Simulation summary

1. GeSiN2O in Cm, -2.4% biaxial strain in the (001) plane: GW (G0W0@PBEsol) theoretical smallest direct gap 6.511 eV
2. Ca1 Cd1 Se3 Zn1 in P3m1: GW (G0W0@PBEsol) theoretical smallest direct gap 1.761 eV
3. N8 Si5 Ti1 in I4̄: HSE theoretical smallest direct gap 4.260 eV
4. Pb6S5Se in P-3m1, -1.2% biaxial strain in the (0001) plane: LDA (remark: doubtful: the gap is so narrow that the bands may be crossed or inverted) theoretical smallest direct gap 0.256 eV
5. O5 Sb1 Ta1 in I4mm, at 10 GPa: GLLB-SC theoretical smallest direct gap 4.465 eV
6. gamma-InSe in R3m, +2% uniaxial strain along [0001]: PBE0@PBE theoretical smallest direct gap 1.339 eV; vs lab value: unstrained InSe (rhombohedral, R3m): smallest direct gap = 1.35 eV
7. YIn2N3 in Immm: HSE06@PBE theoretical smallest direct gap 1.416 eV
8. Al2 Se4 Sr1 in Cccm, on the lattice of SrGa2Se4: HSE06@PBE theoretical smallest direct gap 3.941 eV
9. ordered LiTa₀.₅Nb₀.₅O₃ in R3, +1.5% biaxial strain in the (10-10) plane: HSE06@PBE theoretical smallest direct gap 6.049 eV
10. ordered In₀.₅Ga₀.₅S₀.₂₅Se₀.₇₅ in P3m1: r2SCAN+D3(BJ)-ATM theoretical smallest direct gap 1.129 eV
11. Se1 Te1 W1, nanosheet: HSE theoretical smallest direct gap 1.907 eV
12. Cd1 Pb1 S1 Te1 in R3m: HSE theoretical smallest direct gap 1.481 eV